Task: estimate the PBEsol result for RePb2O5 (space group #12).
Answer: formation energy -1.43 eV per atom

Task: estimate the r2SCAN result for Pb3Ni3Sc2Lu (space group #38).
Answer: formation energy -0.42 eV per atom

Task: estimate the r2SCAN+U result for Cs2BeVF6 (space group Pmc21).
Answer: formation energy -3.18 eV per atom

Task: estimate the HSE06+D3 result for SnTiSe2S (space group #62).
Answer: formation energy -0.97 eV per atom

Task: estimate the r2SCAN result for PbCaNa2O4 (space group #13).
Answer: formation energy -1.91 eV per atom

Task: estimate the r2SCAN+U result for Cr2O3F (space group #4).
Answer: formation energy -2.35 eV per atom

Task: estimate the r2SCAN result for MnYbB4 (space group #65).
Answer: formation energy -0.61 eV per atom

Q: What does r2SCAN give for Cs2SeF6 (space group #225)?
A: The formation energy is -2.40 eV per atom.

Experiment gives LiBO2 (P21/c) a formation enthalpy of -1032.2 kJ/mol (298.15 K).
Q: What does PBE0 give for tetragonal LiBO2?
A: The formation energy is -2.49 eV per atom.

Q: What does r2SCAN give for BiAsO3 (space group P21/m)?
A: The formation energy is -1.30 eV per atom.

Task: estimate the r2SCAN result for Li3YO3 (space group Pm-3m).
Answer: formation energy -2.50 eV per atom

Q: What does r2SCAN give for Mo2InCuO8 (space group #148)?
A: The formation energy is -1.82 eV per atom.

Task: estimate the r2SCAN result for PtYb (space group #221).
Answer: formation energy -1.17 eV per atom

Q: What does HSEsol give for CaKAs (space group #129)?
A: The formation energy is -0.95 eV per atom.

Task: estimate the r2SCAN result for Ba2PBr (space group #166).
Answer: formation energy -1.85 eV per atom

Q: What does r2SCAN+rVV10 give for Fe2NaF6 (space group #8)?
A: The formation energy is -2.66 eV per atom.

Task: estimate the r2SCAN result for Ho2OsGa6 (space group Fm-3m).
Answer: formation energy -0.53 eV per atom

Task: estimate the PBE result for Sc2MgEuO5 (space group #63).
Answer: formation energy -3.16 eV per atom

Q: What does r2SCAN give for HgCoSe4C4N4 (space group #82)?
A: The formation energy is 0.24 eV per atom.

Q: What does HSEsol give for TaGaO4 (space group #109)?
A: The formation energy is -2.58 eV per atom.

Task: estimate the r2SCAN result for W2Cu2NaCl9 (space group #174).
Answer: formation energy -0.99 eV per atom

Q: What does r2SCAN+rVV10 give for TiSnS3 (space group Pnma)?
A: The formation energy is -1.03 eV per atom.

Task: estimate the r2SCAN+rVV10 result for Zr(HPO3)2 (space group P-3).
Answer: formation energy -2.33 eV per atom

Q: What does r2SCAN+U give for UCrO6 (space group #131) (without spin polarization)?
A: The formation energy is -2.43 eV per atom.

Q: What does r2SCAN+rVV10 give for Bi2Au3NaK2 (space group #160)?
A: The formation energy is -0.37 eV per atom.

Q: What does r2SCAN give for SnLi2 (space group #191)?
A: The formation energy is -0.39 eV per atom.

Q: What does r2SCAN give for RuFe2V (space group #99)?
A: The formation energy is -0.16 eV per atom.

Task: estimate the r2SCAN result for AlCu2BSe4 (space group #7).
Answer: formation energy -0.46 eV per atom

Task: estimate the r2SCAN+U result for Fe2Ba3TeO9 (space group #194).
Answer: formation energy -2.29 eV per atom

Q: What does PBE give for PdV5 (space group #12)?
A: The formation energy is -0.06 eV per atom.

Q: What does r2SCAN+rVV10 give for IrSi3As3 (space group #8)?
A: The formation energy is -0.35 eV per atom.

Task: estimate the r2SCAN+D4 result for NH4SF3 (space group #2).
Answer: formation energy -1.03 eV per atom